Computed values

Mg3WRh4(100) in I4/mmm, 10.9-Å-thick slab
functional: DFT-r2SCAN
WF: 4.44 eV

AsP, neutral As vacancy in a sheet, supercell size: 32 atoms
functional: DFT (LDA)
remark: doubtful: a missing or small moment may come from starting with too little spin, or none
WF: 5.63 eV

La5CoAu2(010) in Pbam, 12.4-Å-thick slab
functional: DFT-PBEsol
WF: 2.75 eV

BaMgPtGe2(100) in I-4m2, 6.6-Å-thick slab
functional: r²SCAN+SOC
WF: 3.37 eV

Sr3AgIn, (001) thin film, ~11 Å thick ({110} of the parent tetragonal lattice), outermost In replaced by Tl
functional: DFT-HSE06
WF: 2.93 eV

Hf2Au3Cu, (110) film, about 7 Å thick, with Pd for the outermost Au
functional: DFT-r2SCAN
WF: 4.24 eV

CuGe2As3(100) in Imm2, 7.9-Å-thick slab
functional: r²SCAN+SOC
WF: 4.93 eV

Y4RuPt3(110) in P4/mmm, 4.8-Å-thick slab
functional: DFT-r2SCAN
WF: 2.96 eV

Pd2InAl in P4/mmm, (110) surface, 8.6 Å film
functional: DFT-HSE06
WF: 4.61 eV

Co3Zn2Ge2(0001) in R-3m, 12.9-Å-thick slab
functional: DFT-HSE06
WF: 3.92 eV

ScRh2Si2(100) in I4/mmm, 5.9-Å-thick slab
functional: DFT-HSE06
WF: 4.47 eV

Ti2Pd2Ag in P4/mbm, (100) surface, 14.8 Å film
functional: DFT-r2SCAN
WF: 3.93 eV